Calculated properties

| formula | symmetry | case | functional | remark | result | lab value |
|---|---|---|---|---|---|---|
| AgScSe₂ | R-3m | - | PBE | - | crystal density 5.790 g cm⁻³; mean nearest-neighbour (NN) spacing 2.778 Å; a-axis length 3.949 Å; length of lattice vector c 19.80 Å; shortest Ag nearest-neighbor distance 2.893 Å | AgScSe2 (orthorhombic, AgErSe2 type, P212121): density = 5.33 g/cm³ (X-ray density) |
| Cu₆PbSb | P4/mmm | - | MACE-MPA-0 (machine-learned potential) | - | cell volume per atom 15.1 Å^3/atom | - |
| Pb₃S₂Te | Cmmm | - | RPBE | doubtful: it includes the strain energy of another functional's geometry | energy relative to the ordered I4/mmm structure 5.749 meV per atom | - |
| HfZrS4 | P21/c | - | HSE06@PBE | - | calculated Eg^dir 1.355 eV | - |
| ordered GaTe₀.₂₅Se₀.₇₅ | P3m1 | - | GLLB-SC | - | directionally averaged hole effective mass (harmonic mean) 0.195 m₀ | - |
| HfWO₅ | Pmn2₁ | (010) plane strained biaxially by +1% | PBE | - | calculated electronic band gap 0.87 eV | - |
| Bi2TiAlO6 | Amm2 | -2% uniaxial strain along [010] | SevenNet-0 (machine-learned potential) | - | cell volume per atom 12.3 Å^3/atom | - |
| ordered ZnS₀.₈₇₅Te₀.₁₂₅ | P3m1 | uniaxial strain ε = +1.2% along [11-20] | MACE-MPA-0 (machine-learned potential) | - | E_strain 0.681 meV per atom; tension-positive uniaxial stress 0.855 GPa | - |
| ordered W₀.₇₅Mo₀.₂₅O₃ | Pmm2 | uniaxial strain ε = +1.5% along [001] | PBEsol | - | calculated electronic band gap 0.32 eV | - |
| CdI2-type magnesium diiodide | - | - | rVV10 | - | lowest optical phonon frequency at Γ (imaginary shown as negative) 62.98 cm^-1 | - |
| ZrGeSiO6 | P2 | - | r2SCAN0 | - | calculated electronic band gap 7.20 eV | - |
| Zr₃Si₃N₈ | R3 | - | PBEsol | - | electron effective mass 1.07 m₀ | - |